Calculated properties

crystal  case  functional  W–O(ligand carboxyl) bond distance (mean) [Å]  mean d(W–OH, alcohol) [Å]  mean bond length ⟨W–O_oxo⟩ [Å]  mean tungsten–oxygen distance for coordinated OH⁻ [Å]  average W–OH₂ bond length [Å]  number of hydrogen bonds donated to outer-sphere water molecules
[WO(C6H6O7)(OH)(H2O)] dissolved in water  octahedral, doublet, ligand bound by 1 alcohol OH and 2 carboxyl O, protonated at carboxyl O and coordinated alcohol O; ligand, in any protonation state: citrate  B3LYP-D4/C-PCM with 12 explicit outer waters  2.042  2.335  1.722  1.948  2.056  4